{"compound": "double perovskite Ba2MgMoO6", "method": "GGA-PBEsol", "shear modulus (VRH average) [GPa]": 81.45, "E_VRH [GPa]": 203.5, "C11 [GPa]": 224.8, "C12 [GPa]": 90.35, "C44 [GPa]": 92.60, "polycrystalline Poisson's ratio ν (Hill average)": 0.249}
{"compound": "rhombohedral Ba2SrSi3O9", "space_group": "R-3m, no. 166", "method": "SevenNet-l3i5+D3(BJ) (machine-learned potential)", "shear modulus (VRH average) [GPa]": 85.24, "E_VRH [GPa]": 211.4, "C11 [GPa]": 259.4, "C12 [GPa]": 101.5, "C13 [GPa]": 32.95, "C33 [GPa]": 366.7}
{"compound": "WO3", "space_group": "P4/nmm", "method": "PET-OMAD-S (machine-learned potential)", "shear modulus (VRH average) [GPa]": 94.32, "E_VRH [GPa]": 239.3, "C11 [GPa]": 332.2, "C12 [GPa]": 194.4, "C13 [GPa]": 93.84, "C33 [GPa]": 210.6}
{"compound": "orthorhombic beryllium zinc magnesium sulfide BeZnMg6S8", "space_group": "Amm2, no. 38", "method": "PET-OMat-S+D3(BJ) (machine-learned potential)", "shear modulus (VRH average) [GPa]": 23.06, "E_VRH [GPa]": 61.92, "maximum zone-centre phonon frequency ω_max of the modelled cell [cm^-1]": 491.6, "excess enthalpy over a mechanical mixture of I-42m BeMg3S4 and I-42m ZnMg3S4 [meV atom⁻¹]": 5.190, "polycrystalline Poisson's ratio ν (Hill average)": 0.342, "polycrystalline longitudinal elastic wave velocity v_l [km s⁻¹]": 6.347}